When Ca2LaGe4 [No. 71] is calculated with r2SCAN, the interband ε2 at 0.5 eV is 29, the interband ε2 at 0.75 eV is 20, the interband ε2 at 1 eV is 24, the interband ε2 at 1.25 eV is 20, the interband ε2 at 1.5 eV is 13 and the interband ε2 at 2 eV is 8.0.
We ran r2SCAN on NbV2Pt [No. 131] and found that its interband ε2 at 0.5 eV is 124, its interband ε2 at 0.75 eV is 71, its interband ε2 at 1 eV is 57, its interband ε2 at 1.25 eV is 49, its interband ε2 at 1.5 eV is 48 and its interband ε2 at 2 eV is 33.
When SrY3Zn4 [No. 123] is calculated with r2SCAN, the interband ε2 at 3 eV is 12 and the interband ε2 at 5 eV is 4.6.
When Ag12GaAl6 [No. 148] is calculated with r2SCAN, the interband ε2 at 0.5 eV is 144, the interband ε2 at 0.75 eV is 63, the interband ε2 at 1 eV is 38, the interband ε2 at 1.25 eV is 28, the interband ε2 at 1.5 eV is 23 and the interband ε2 at 2 eV is 17.
When Sr2Pd4AuBi3 [P-4m2] is calculated with r2SCAN+rVV10, the interband ε2 at 0.5 eV is 59, the interband ε2 at 0.75 eV is 31, the interband ε2 at 1 eV is 26, the interband ε2 at 1.25 eV is 16, the interband ε2 at 1.5 eV is 14 and the interband ε2 at 2 eV is 13.
When Ba2HfTaS6 [No. 166] is calculated with r2SCAN, the interband ε2 at 3 eV is 6.5 and the interband ε2 at 5 eV is 5.9.
We ran r2SCAN on HfNi6Ge4 [No. 187] and found that its interband ε2 at 0.5 eV is 48, its interband ε2 at 0.75 eV is 43, its interband ε2 at 1 eV is 29, its interband ε2 at 1.25 eV is 32, its interband ε2 at 1.5 eV is 25 and its interband ε2 at 2 eV is 22.
When Ca5Ag4Al [No. 123] is calculated with r2SCAN, the interband ε2 at 3 eV is 6.3 and the interband ε2 at 5 eV is 3.0.
When ZrTaSn [No. 129] is calculated with r2SCAN, the interband ε2 at 0.5 eV is 49, the interband ε2 at 0.75 eV is 38, the interband ε2 at 1 eV is 32, the interband ε2 at 1.25 eV is 28, the interband ε2 at 1.5 eV is 22 and the interband ε2 at 2 eV is 18.
When ScCu8Au3 [No. 156] is calculated with r2SCAN, the interband ε2 at 3 eV is 12 and the interband ε2 at 5 eV is 5.5.
We ran r2SCAN on SrMg2Sn2 [No. 129] and found that its interband ε2 at 0.5 eV is 16, its interband ε2 at 0.75 eV is 7.7, its interband ε2 at 1 eV is 6.4, its interband ε2 at 1.25 eV is 6.3, its interband ε2 at 1.5 eV is 13 and its interband ε2 at 2 eV is 19.
When Hf3Mn3Ge2Si [No. 189] is calculated with r2SCAN, the interband ε2 at 0.5 eV is 41, the interband ε2 at 0.75 eV is 30, the interband ε2 at 1 eV is 37, the interband ε2 at 1.25 eV is 27, the interband ε2 at 1.5 eV is 22 and the interband ε2 at 2 eV is 20.
When Pb2Sn3Se6 [No. 12] is calculated with r2SCAN+rVV10, the interband ε2 at 3 eV is 20 and the interband ε2 at 5 eV is 7.0.
When HgBiSb [No. 12] is calculated with r2SCAN+rVV10, the interband ε2 at 3 eV is 3.3 and the interband ε2 at 5 eV is 3.1.
When Y5PdCu4 [No. 123] is calculated with r2SCAN, the interband ε2 at 3 eV is 6.2 and the interband ε2 at 5 eV is 8.8.
When Ta4RuRh5 [No. 2] is calculated with r2SCAN, the interband ε2 at 0.5 eV is 80, the interband ε2 at 0.75 eV is 51, the interband ε2 at 1 eV is 37, the interband ε2 at 1.25 eV is 33, the interband ε2 at 1.5 eV is 31 and the interband ε2 at 2 eV is 31.